## Ge5Se7 (space group C2/m), uniaxially strained by +3% along [100]
r2SCAN+rVV10 results
N(E) within ~0.4 eV of EF: 0.264 states/eV per atom

## InPd9Sn2 (space group P4/mmm)
DFT-LDA results
N(E) within ~0.4 eV of EF: 0.643 states/eV per atom